Calculated properties

Task: estimate the HSE12s result for the N_{S} defect (site 2 of 3) in monoclinic Sc5GeS5 (C2/m, monoclinic) (1/20 substitution).
Answer: electronic DOS in a window of about ±0.4 eV centered on the Fermi energy 0.162 states/eV per atom

Task: estimate the optB88-vdW result for trigonal SnPtS4 (P3m1, trigonal).
Answer: calculated widest gap in the density of states around EF 0.684 eV and calculated energy gap between occupied and unoccupied states 0.684 eV

Task: estimate the r2SCAN meta-GGA result for Ag substituting for Au (site 1 of 3) in Ni3Au5 (Cmmm) (1 in 20).
Answer: ΔE_sub -0.02 eV

Q: What does DFT (PBEsol) give for the tetragonal Zr2TiGe2 (101) surface (P4/mbm, tetragonal) (11.6 Å thin film)?
A: The work function φ is 3.76 eV.

Task: estimate the r2SCAN meta-GGA result for the (110) face of orthorhombic NaAlF4 (sodium tetrafluoroaluminate) (Cmcm, orthorhombic) (10.6 Å thin film).
Answer: calculated band gap Eg 7.11 eV

Task: estimate the r2SCAN meta-GGA result for monoclinic Sb2AsTeSe (C2/m, monoclinic) (remark: doubtful: it includes the strain energy of another functional's geometry).
Answer: ΔHf -0.10 eV/atom

Q: What does HSE06 hybrid DFT give for the (110) surface of CaSn2S3 (I4/mmm) (5.7 Å film) (remark: doubtful: the reference from which the result counts may be unsound)?
A: The surface energy is 0.10 J/m².

Q: What does HSE06 hybrid DFT give for a neutral Al-on-Y antisite (next to 6 O) in YAlCO (R-3m) (32-atom cell, from the pure elements) (remark: doubtful: it includes the strain energy of another functional's geometry)?
A: The E_form is 2.89 eV.

Q: What does HSE06 hybrid DFT give for the (110) surface of Zr3TiRh4 (P4/mmm) (6.6 Å film) (remark: doubtful: it includes the strain energy of another functional's geometry)?
A: The surface energy is 1.60 J/m².

Task: estimate the r2SCAN meta-GGA result for the Na_{Si} defect in tetragonal Zr2Si (dizirconium silicide) (I4/mcm, tetragonal) (with 25% sodium).
Answer: electronic DOS in a window of about ±0.4 eV centered on the Fermi energy 0.655 states/eV per atom

Task: estimate the HSE06 hybrid DFT result for trigonal TaMo2Se2Te4 (P3m1, trigonal).
Answer: electronic DOS in a window of about ±0.4 eV centered on the Fermi energy 0.348 states/eV per atom

Q: What does HSE06 hybrid DFT give for the Ir_{In} defect in orthorhombic indium vanadate (1/6 substitution)?
A: The calculated widest gap in the density of states around EF is 3.038 eV and the calculated energy gap between occupied and unoccupied states is 3.038 eV.